Simulation summary

- F interstitial segregant at the (114)[1-10] symmetrical tilt grain boundary in C11b-type MoSi₂, lowest-energy interstitial site, one solute atom per 0.81 nm²: r2SCAN (remark: not checked against measurements) ΔE_seg (bulk interstitial reference in MoSi₂, negative = segregation favored) -3.43 eV